Calculated properties

Formula & Space group & Case & Functional & Remark & Result & experiment \\
\hline
In2Ga2AsSb3 & Pm & neutral As interstitial, 32-atom cell & PBEsol & doubtful & net spin magnetization integrated over the cell 0.396 μB; maximum local spin moment 0.056 μB & - \\
MoP & P-6m2 & substitutional fluorine on the phosphorus site, with 5.56% fluorine & HSEsol & - & electronic density of states near the Fermi level (within about 0.4 eV) 0.320 states/eV per atom & - \\
CrFO4P & C2/c & neutral phosphorus self-interstitial, 28 atoms per supercell & AK13 & - & net spin magnetization integrated over the cell 13 μB; maximum local spin moment 3.796 μB & - \\
Au2Ta3 (001) & I4/mmm & slab thickness = 7.6 Å & r²SCAN+SOC & - & surface energy 1.92 J/m² & - \\
BiMg14Nb & P-6m2 & neutral magnesium vacancy (next to 10 Mg and 2 Nb), 48 atoms per supercell & LDA & - & electronic density of states near the Fermi level (within about 0.4 eV) 0.514 states/eV per atom & - \\
BCrF6In & P1 & substitutional copper on the chromium site, 1/4 substitution & r2SCAN & - & net spin magnetization integrated over the cell 11 μB; maximum local spin moment 3.158 μB & - \\
InPd2Pt6 & Imm2 & - & PBEsol & - & isotropic aggregate V_P 4.333 km s⁻¹; polycrystalline shear wave velocity 2.000 km s⁻¹; Θ_D (elastic) 270.3 K & - \\
IrV8 & I4/mmm & - & r²SCAN+SOC & doubtful: it includes the strain energy of another functional's geometry & heat of formation -0.26 eV per atom & - \\
F3InTl (100) & I4/mmm & slab thickness = 4.3 Å & r2SCAN & - & electron affinity 2.81 eV & - \\
anti-B-sesquioxide-type Mg3N2 (100) & C2/m & slab thickness = 15.3 Å & HSE06 & doubtful: it includes the strain energy of another functional's geometry & surface energy 1.57 J/m² & - \\
Ti2Pd3 & C2/m & Cd substituting for Ti, 1 in 12 & PBEsol & - & electronic density of states near the Fermi level (within about 0.4 eV) 0.816 states/eV per atom & - \\
Al2MoTi (010) & Imm2 & slab thickness = 10.5 Å & mBEEF & - & electronic density of states near the Fermi level (within about 0.2 eV) 0.666 states/eV per atom & - \\
Pb4Sn3Se2Te5 & Cm & neutral Te vacancy (site 5 of 5), 42-atom cell, from the pure elements & optB88-vdW & doubtful: it includes the strain energy of another functional's geometry & ΔE_f 1.94 eV & - \\
Bi4Ca2Ga & I4/mmm & neutral calcium vacancy, pure-element reservoirs, 28-atom supercell & PBEsol & - & ΔE_f 2.34 eV & - \\
Zr3Ti2C4N & Imm2 & - & SCAN+rVV10 & - & calculated bandgap 0.00 eV & - \\
As2Ga5PSb2 (100) & I-4m2 & slab thickness = 8.2 Å & HSE06 & - & nearest-neighbor distance averaged over all atoms 2.461 Å; height difference between the highest and lowest nuclei in the film 7.248 Å; smallest interatomic separation 2.335 Å & - \\
Hf3ScTe8 & C2/m & isolated sheet, number of layers: 2 & rVV10 & - & electronic density of states near the Fermi level (within about 0.2 eV) 0.268 states/eV per atom & - \\
Al6As3P2Sb & P3m1 & substitutional selenium on the arsenic site (site 3 of 3), 1/12 substitution & r²SCAN+D4 & - & energy of substitution 0.66 eV & - \\
Al4CuPt (001) & C2/m & slab thickness = 14.1 Å & SG4 & doubtful: it includes the strain energy of another functional's geometry & surface energy 1.97 J/m² & - \\
Mg2YIn3 & Cmmm & - & PBEsol & - & lowest ω_opt(Γ) (< 0 if imaginary) 79.11 cm^-1 & - \\
wurtzite CdTe & P63mc & - & LDA & - & bulk modulus 46 GPa & CdTe (cubic ZnS type, F-43m): bulk modulus 42 GPa (mean cation polyhedral modulus, equals crystal's by symmetry) \\
BrOPu (100) & P4/nmm & slab thickness = 10.1 Å & PBEsol & - & surface energy 0.77 J/m² & - \\
Cu4La2MgSi3 & P-4m2 & substitutional indium on the magnesium site, 1/4 substitution & HISS & - & electronic density of states near the Fermi level (within about 0.4 eV) 0.290 states/eV per atom & - \\
AgAl3Cu & P-3m1 & - & PBEsol & - & electronic density of states near the Fermi level (within about 0.4 eV) 0.296 states/eV per atom & - \\
Re2S3Te & P-1 & - & LDA & - & calculated maximum gap around the Fermi energy 0.907 eV; calculated E_gap (HOMO-LUMO) 0.907 eV & - \\
In4AlN5 & Cm & - & PET-MAD-S 1.6 (machine-learned potential) & - & Θ_D (elastic) 439.6 K & - \\
Ga2In3PSb4 (11-20) & R3m & slab thickness = 6.6 Å & PBEsol & - & E_vac − E_VBM 4.78 eV & - \\
FeF2 & C2/m & (110) surface, 3.7 Å film & PBEsol & not the ground state & maximum local spin moment 3.625 μB & - \\
CLi2N2 (100) & I4/mmm & slab thickness = 3.7 Å & LAK & - & electron affinity 1.31 eV & - \\
AsIn3Se4Zn & P1 & neutral selenium self-interstitial, 36 atoms per supercell & HSE06 & - & calculated maximum gap around the Fermi energy 1.404 eV; calculated E_gap (HOMO-LUMO) 1.404 eV & - \\
kesterite Cu2Se4SnZn & I-4 & substitutional gallium on the copper site (site 1 of 2), 1/8 substitution & HSE06 & - & calculated maximum gap around the Fermi energy 0.430 eV; calculated E_gap (HOMO-LUMO) 0.000 eV & undoped Cu2Se4SnZn (kesterite, I-4): band gap 1.05 eV (300 K, direct) \\
YNi4ZnSn2 & R-3m & (11-20) surface, 10.5 Å film & SevenNet-0 (machine-learned potential) & - & surface energy 1.03 J/m² & - \\